Computed values

the Mg2Nb2O7 (010) surface (No. 12) (13.1 Å film) was studied in hybrid DFT (HSE06), where its average nearest-neighbour interatomic distance equals 1.874 Å, its distance between the top and bottom atomic planes of the slab equals 11.93 Å and its minimum distance between any two atoms equals 1.808 Å. the LiVF6 (010) surface (No. 12) (10.8 Å film) was studied in EV93, where its CBM depth below vacuum equals 6.23 eV. The (11-20) surface of Cd2Zn2S3Te (R3m) (4.0 Å film) was studied in hybrid DFT (HSE06), where its theoretical bandgap equals 3.38 eV. The (11-20) surface of KInSbH (R3m) (9.1 Å film) was studied in r2SCAN+D3(BJ), where its theoretical direct band gap equals 1.463 eV. P_O (site 2 of 2) in La3BiO6 (No. 148) (1 in 24) was studied in BEEF-vdW, where its theoretical largest energy gap near the Fermi level equals 2.202 eV and its theoretical energy separation between the highest filled and lowest empty states equals 0.533 eV. Fe_Ru in Ru2CoNi2Al5 (No. 123) (1 in 8) was studied in DFT (PBEsol), where its near-Fermi-level density of states (DOS, window half-width ≈ 0.4 eV) equals 0.521 states/eV per atom, its spin polarization near EF equals -3.48 %, its net spin magnetic moment per cell equals 2.426 μB and its largest local spin magnetic moment μ_spin equals 0.686 μB. Within DFT (PBEsol), Li2Mg4Ni2Ag (No. 8) is found to have an average volume per atom of 15.8 A^3/atom. Within optB88-vdW, the V3C (010) surface (No. 63) (12.6 Å film) is found to have a theoretical bandgap of 0.00 eV.